Simulation summary

1. monoclinic ZrO2 [P21/c], Ir on Zr's site, net spin 2 μB at charge +1 and 1 μB at charge 0: HISS (remark: the spin is unsure; the host also self-traps holes; such values missed their lab check) emission bandwidth at 0 K for hole capture by a center of charge 0 0.53 eV
2. 4H-SiC [P63mc], B on C's site next to Mg on Si's site, on the quasi-cubic site of C and the quasi-cubic site of Si, net spin 0 μB at charge -1 and 1 μB at charge -2, in a metastable form at charge -1: DD-r²SCAN (remark: such values missed their lab check) luminescence band width at 0 K for capture of an electron by the defect with charge -1 0.44 eV, emission bandwidth at 0 K for hole capture by a center of charge -2 0.40 eV
3. baddeleyite-type hafnia, (Ba_Hf + Ta_Hf) complex, spin magnetic moments of 1 and 0 μB in charge states 0 and -1, respectively, metastable in charge state -1: HISS (remark: one charge is never the lowest (negative U); such values missed their lab check) luminescence band width at 0 K for capture of an electron by the defect with charge 0 0.58 eV